Computed values

trigonal RaRuTeO6 in P312 by r²SCAN → electrons per atom (filled shells, O 2p) 5.0, band centre from the valence band top (filled shells, O 2p) -4.21 eV
CrAu14Al in Amm2 by r²SCAN → electrons per atom (filled shells, Cr 3d) 5.0, band centre from the Fermi level (filled shells, Cr 3d) -1.59 eV, electrons per atom (filled shells, Au 5d) 9.7, band centre from the Fermi level (filled shells, Au 5d) -4.50 eV, electrons per atom (filled shells, Al 3p) 2.5, band centre from the Fermi level (filled shells, Al 3p) -4.75 eV
monoclinic Hf2Ta3Si4 in P2_1/c by r²SCAN → electrons per atom (filled shells, Hf 5d) 3.2, band centre from the Fermi level (filled shells, Hf 5d) -3.08 eV, electrons per atom (filled shells, Ta 5d) 4.3, band centre from the Fermi level (filled shells, Ta 5d) -3.16 eV, electrons per atom (filled shells, Si 3p) 2.9, band centre from the Fermi level (filled shells, Si 3p) -4.32 eV
orthorhombic CuMnPu2O8 in Cmmm by r2SCAN+U → electrons per atom (filled shells, Pu 5f) 4.7, band centre from the valence band top (filled shells, Pu 5f) -1.98 eV, electrons per atom (filled shells, O 2p) 4.7, band centre from the valence band top (filled shells, O 2p) -3.12 eV
tetragonal Cs4Sr3F10 in I4/mmm by r²SCAN → electrons per atom (filled shells, Cs 5p) 5.9, band centre from the valence band top (filled shells, Cs 5p) -5.04 eV, electrons per atom (filled shells, F 2p) 5.8, band centre from the valence band top (filled shells, F 2p) -0.66 eV
cubic TaRuPtCu in F-43m by r²SCAN → electrons per atom (filled shells, Cu 3d) 9.7, band centre from the Fermi level (filled shells, Cu 3d) -2.79 eV
monoclinic Li2Mn(AsO4)(CO3) in P2_1/m by r2SCAN+U → electrons per atom (filled shells, Mn 3d) 4.9, band centre from the valence band top (filled shells, Mn 3d) -3.75 eV, electrons per atom (filled shells, C 2p) 1.4, band centre from the valence band top (filled shells, C 2p) -6.46 eV, electrons per atom (filled shells, As 4s) 0.5, band centre from the valence band top (filled shells, As 4s) -9.66 eV
orthorhombic KIn2F7 in Immm by r²SCAN → electrons per atom (filled shells, F 2p) 5.7, band centre from the valence band top (filled shells, F 2p) -1.54 eV
orthorhombic Rb3Ti2Br9 in Cmc2_1 by r2SCAN+U+rVV10 → electrons per atom (filled shells, Rb 4p) 6.0, band centre from the valence band top (filled shells, Rb 4p) -10.48 eV, electrons per atom (filled shells, Ti 3d) 2.5, band centre from the valence band top (filled shells, Ti 3d) -2.30 eV, electrons per atom (filled shells, Br 4p) 5.5, band centre from the valence band top (filled shells, Br 4p) -2.63 eV
tetragonal Ba2Ag3Ga4Sn in P-4m2 by r²SCAN → electrons per atom (filled shells, Ga 4p) 2.5, band centre from the Fermi level (filled shells, Ga 4p) -2.40 eV, electrons per atom (filled shells, Sn 5s) 1.3, band centre from the Fermi level (filled shells, Sn 5s) -7.54 eV, electrons per atom (filled shells, Sn 5p) 2.8, band centre from the Fermi level (filled shells, Sn 5p) -3.23 eV
monoclinic PuSeF in P2_1/m by r²SCAN → electrons per atom (filled shells, F 2p) 5.5, band centre from the valence band top (filled shells, F 2p) -6.64 eV
monoclinic CaSc2Se4 in P2/m by r2SCAN+rVV10 → electrons per atom (filled shells, Sc 3d) 1.6, electrons per atom (filled shells, Se 4p) 4.9, band centre from the valence band top (filled shells, Se 4p) -2.34 eV
Sc3Fe2RhGe3 in Amm2 by r²SCAN → electrons per atom (filled shells, Sc 3d) 1.9, band centre from the Fermi level (filled shells, Sc 3d) -2.04 eV, electrons per atom (filled shells, Fe 3d) 6.7, band centre from the Fermi level (filled shells, Fe 3d) -2.36 eV, electrons per atom (filled shells, Rh 4d) 8.4, band centre from the Fermi level (filled shells, Rh 4d) -2.62 eV
Lu2MgCrO6 in P-1 by r2SCAN+U → electrons per atom (filled shells, Lu 5d) 1.2, band centre from the valence band top (filled shells, Lu 5d) -3.38 eV, electrons per atom (filled shells, Lu 4f) 14, band centre from the valence band top (filled shells, Lu 4f) -2.64 eV, electrons per atom (filled shells, Cr 3d) 3.9, band centre from the valence band top (filled shells, Cr 3d) -3.07 eV
monoclinic Ba2ErCl7 in P2_1/c by r2SCAN+rVV10 → electrons per atom (filled shells, Ba 5p) 6.0, band centre from the valence band top (filled shells, Ba 5p) -10.58 eV, electrons per atom (filled shells, Er 5d) 1.7, electrons per atom (filled shells, Cl 3p) 5.6, band centre from the valence band top (filled shells, Cl 3p) -1.39 eV
triclinic KAg2MnCl6 in P1 by r2SCAN+U+rVV10 → electrons per atom (filled shells, Cl 3p) 5.6, band centre from the Fermi level (filled shells, Cl 3p) -2.82 eV
monoclinic Ba6P2NS in P2_1/c by r2SCAN+rVV10 → electrons per atom (filled shells, Ba 5p) 6.0, band centre from the Fermi level (filled shells, Ba 5p) -14.18 eV, electrons per atom (filled shells, P 3p) 4.8, band centre from the Fermi level (filled shells, P 3p) -2.12 eV, electrons per atom (filled shells, N 2p) 4.8, band centre from the Fermi level (filled shells, N 2p) -1.85 eV
La2YAu2 in P4/mbm by r²SCAN → electrons per atom (filled shells, Au 5d) 9.5, band centre from the Fermi level (filled shells, Au 5d) -5.03 eV
orthorhombic Rb2LiTlBr5 in Cmc2_1 by r2SCAN+rVV10 → electrons per atom (filled shells, Rb 4p) 6.0, band centre from the valence band top (filled shells, Rb 4p) -9.98 eV, electrons per atom (filled shells, Tl 6s) 1.6, band centre from the valence band top (filled shells, Tl 6s) -4.83 eV, electrons per atom (filled shells, Tl 6p) 1.2, electrons per atom (filled shells, Br 4p) 5.6
triclinic (N2H5)4(P4O12) in P-1 by r2SCAN+rVV10 → electrons per atom (filled shells, H 1s) 0.4, band centre from the valence band top (filled shells, H 1s) -6.54 eV
monoclinic Li2EuGeSeS3 in Cm by r²SCAN → electrons per atom (filled shells, Se 4p) 4.7, band centre from the valence band top (filled shells, Se 4p) -3.66 eV, electrons per atom (filled shells, S 3p) 4.8, band centre from the valence band top (filled shells, S 3p) -4.02 eV
orthorhombic Au5As in Amm2 by r²SCAN → electrons per atom (filled shells, Au 5d) 9.7, band centre from the Fermi level (filled shells, Au 5d) -4.34 eV, electrons per atom (filled shells, As 4s) 1.9, band centre from the Fermi level (filled shells, As 4s) -10.79 eV, electrons per atom (filled shells, As 4p) 3.4, band centre from the Fermi level (filled shells, As 4p) -4.19 eV
orthorhombic Cr6Rh5Pt in Immm by r²SCAN → electrons per atom (filled shells, Cr 3d) 4.9, band centre from the Fermi level (filled shells, Cr 3d) -1.94 eV, electrons per atom (filled shells, Rh 4d) 8.3, band centre from the Fermi level (filled shells, Rh 4d) -2.79 eV, electrons per atom (filled shells, Pt 5d) 8.9, band centre from the Fermi level (filled shells, Pt 5d) -3.97 eV
hexagonal AgAu3Zn5 in P6_3/mcm by r²SCAN → electrons per atom (filled shells, Ag 4d) 9.9, band centre from the Fermi level (filled shells, Ag 4d) -5.34 eV, electrons per atom (filled shells, Au 5d) 9.8, band centre from the Fermi level (filled shells, Au 5d) -5.21 eV, electrons per atom (filled shells, Zn 3d) 10, band centre from the Fermi level (filled shells, Zn 3d) -7.86 eV
tetragonal DyCoGa5 in P4/mmm by r²SCAN → electrons per atom (filled shells, Ga 4p) 2.0, band centre from the Fermi level (filled shells, Ga 4p) -3.71 eV
Y2AlSn2 in Immm by r²SCAN → electrons per atom (filled shells, Y 4d) 2.1, band centre from the Fermi level (filled shells, Y 4d) -1.75 eV, electrons per atom (filled shells, Al 3p) 2.2, band centre from the Fermi level (filled shells, Al 3p) -3.06 eV, electrons per atom (filled shells, Sn 5s) 1.3, band centre from the Fermi level (filled shells, Sn 5s) -7.63 eV
orthorhombic strontium tellurate in Pbcn by r²SCAN → electrons per atom (filled shells, Te 5s) 0.7, band centre from the valence band top (filled shells, Te 5s) -9.20 eV, electrons per atom (filled shells, Te 5p) 1.3, band centre from the valence band top (filled shells, Te 5p) -5.02 eV, electrons per atom (filled shells, O 2p) 5.1, band centre from the valence band top (filled shells, O 2p) -2.01 eV
Ca2YAg2 in P4/mbm by r²SCAN → electrons per atom (filled shells, Y 4d) 2.3, band centre from the Fermi level (filled shells, Y 4d) -1.13 eV, electrons per atom (filled shells, Ag 4d) 9.8, band centre from the Fermi level (filled shells, Ag 4d) -5.15 eV
hexagonal LaRhPb in P-62m by r²SCAN → electrons per atom (filled shells, Pb 6s) 1.5, band centre from the Fermi level (filled shells, Pb 6s) -8.80 eV, electrons per atom (filled shells, Pb 6p) 2.6, band centre from the Fermi level (filled shells, Pb 6p) -2.40 eV
monoclinic Ca3Ga2Al4 in C2/m by r²SCAN → electrons per atom (filled shells, Ga 4s) 1.1, band centre from the Fermi level (filled shells, Ga 4s) -6.84 eV, electrons per atom (filled shells, Ga 4p) 2.7, band centre from the Fermi level (filled shells, Ga 4p) -2.68 eV, electrons per atom (filled shells, Al 3p) 2.6, band centre from the Fermi level (filled shells, Al 3p) -2.53 eV
Sc6PS3 in P21/m by r²SCAN → electrons per atom (filled shells, Sc 3d) 2.0, band centre from the Fermi level (filled shells, Sc 3d) -2.26 eV, electrons per atom (filled shells, P 3p) 4.1, band centre from the Fermi level (filled shells, P 3p) -3.53 eV, electrons per atom (filled shells, S 3p) 4.7, band centre from the Fermi level (filled shells, S 3p) -5.39 eV
tetragonal CaRh2PdB in P4/mmm by r²SCAN → electrons per atom (filled shells, Rh 4d) 8.5, band centre from the Fermi level (filled shells, Rh 4d) -1.99 eV, electrons per atom (filled shells, Pd 4d) 9.3, band centre from the Fermi level (filled shells, Pd 4d) -3.10 eV, electrons per atom (filled shells, B 2p) 2.5, band centre from the Fermi level (filled shells, B 2p) -3.97 eV